cubic ScN; HSE; calculated direct band gap: 2.00 eV; vs experimental value: smallest direct gap = 2.1 eV (rock-salt)
ScInS$_{3}$ (space group Cmc2$_{1}$); HSE; calculated direct band gap: 2.88 eV; calculated E$_{g}$ (with SOC): 2.79 eV
spinel MgIn$_{2}$S$_{4}$; HSEsol; calculated direct band gap: 2.68 eV; ρ: 4.14 g/cm^3; decomposition energy ΔE$_{d}$ (compound minus competing phases): -3 meV/atom; vs experimental value: density = 4.132 g/cm³ (spinel, X-ray density)
Bi2GeTe4 (space group R-3m); HSE; calculated direct band gap: 0.89 eV; vs experimental value: band gap = 0.23 eV
CoScTe (space group F$\bar{4}$3m); HSE; calculated direct band gap: 1.71 eV; calculated E$_{g}$ (with SOC): 1.25 eV
NaPt2Se3 (space group P63mc); HSE; calculated direct band gap: 1.70 eV
SnHgK2Te4 (space group I-42m); HSE; calculated direct band gap: 1.36 eV
Sr3Ga2As4 (space group C2/c); r²SCAN+rVV10; calculated direct band gap: 1.18 eV